Simulation summary

In<sub>4</sub>P<sub>2</sub>AsSb in P3m1, under biaxial strain of -1% in the (0001) plane
functional: vdW-DF2
softest optical mode frequency at q = 0 (negative if unstable): 29.14 1/cm

TiPb<sub>2</sub>S<sub>3</sub>Se<sub>3</sub> in P3m1
functional: LDA
softest optical mode frequency at q = 0 (negative if unstable): 14.96 1/cm

In2Al3P2Sb3 in R3m, at 1 GPa
functional: PBEsol
remark: without LO-TO splitting
highest phonon wavenumber at q = 0 (without LO–TO splitting): 431 1/cm

Ti<sub>2</sub>SbP in P6<sub>3</sub>/mmc, at the lattice parameters of Zr<sub>2</sub>SbP
functional: HSE06
average DOS within approximately ±0.2 eV of the Fermi level: 0.346 states/eV per atom

CuBS<sub>2</sub> in I-42d, under biaxial strain of +1% in the (110) plane
functional: PET-OMat-S (machine-learned potential)
average volume per atom: 14.4 Å^3/atom

PdCa<sub>2</sub>Se in R-3m
functional: PET-OMat-S (machine-learned potential)
ΔE<sub>f</sub>: -1.19 eV atom⁻¹

InNb<sub>4</sub>C<sub>2</sub>S in P-6m2
functional: r2SCAN
average volume per atom: 14.8 Å^3/atom

rhombohedral graphite (C) in R-3m
functional: r2SCAN+rVV10
unit-cell edge length a: 2.455 Å
cell length c: 10.03 Å
density: 2.285 g/cm^3
mean distance to the closest neighbouring atom: 1.418 Å
minimum first-shell distance around C: 1.418 Å
longest C bond length in the first coordination shell: 1.418 Å
measured: a = 2.461, c = 10.064 Å (graphite β, rhombohedral, 298 K); C (phase not stated): density 3.5 g/cm³ (293 K, higher of two allotrope values)

Cu<sub>3</sub>AuMg<sub>4</sub> in P4/mmm
functional: PBEsol
remark: without LO-TO splitting
highest phonon wavenumber at q = 0 (without LO–TO splitting): 292 1/cm

Al<sub>3</sub>PdTi<sub>2</sub> in R-3m
functional: HSE06
average volume per atom: 15.7 Å^3/atom

GaInAsP in R3m
functional: PBEsol
highest phonon frequency at q = 0 for the cell used in the calculation: 366.6 1/cm
mixing energy relative to InGaP<sub>2</sub> and InGaAs<sub>2</sub> in the R-3m structure: 16.42 meV/atom

Ga<sub>2</sub>H<sub>2</sub>IBr<sub>3</sub> in P3m1
functional: rVV10
ΔE<sub>f</sub>: -0.20 eV atom⁻¹

Co<sub>4</sub>NbSc in F-43m
functional: r2SCAN
unit-cell edge length a: 6.717 Å
density: 8.187 g/cm^3
mean distance to the closest neighbouring atom: 2.503 Å

M'-LuTaO4 in P2/c
functional: r2SCAN
average of the 6 shortest interatomic distances from the Lu site: 2.270 Å

Sc<sub>2</sub>S in P-3m1
functional: HSE06
theoretical band gap E<sub>g</sub>: 0.00 eV

SnAuCu in I4mm
functional: PBEsol
ΔE<sub>f</sub>: -0.03 eV atom⁻¹

MnPtBr6 in R-3
functional: PBEsol
net magnetization: 0.00 μ_B/atom

CdFr<sub>2</sub>H<sub>4</sub> in I4/mmm
functional: r2SCAN
average volume per atom: 21.5 Å^3/atom

CuBaAs in P-6m2, at the lattice parameters of BaCuP
functional: PBEsol
softest optical mode frequency at q = 0 (negative if unstable): 109.9 1/cm

SnSc<sub>2</sub>Se<sub>5</sub> in P-1
functional: rVV10
density: 4.684 g/cm^3
mean distance to the closest neighbouring atom: 2.663 Å
unit-cell edge length a: 5.605 Å
b-axis lattice constant: 6.719 Å
cell length c: 6.844 Å
average of the 3 shortest interatomic distances from the Sc site: 2.666 Å

B2 PdCu in Pm-3m
functional: SOGGA
average DOS within approximately ±0.4 eV of the Fermi level: 1.173 states/eV per atom

Pt<sub>2</sub>Si in Fm-3m
functional: HSE06
theoretical band gap E<sub>g</sub>: 0.00 eV

InTi<sub>2</sub>S in R3m
functional: SOGGA11
ΔE<sub>f</sub>: -0.90 eV atom⁻¹

Ga<sub>2</sub>TeS in P6<sub>3</sub>mc
functional: HSE06+D3
theoretical band gap E<sub>g</sub>: 1.46 eV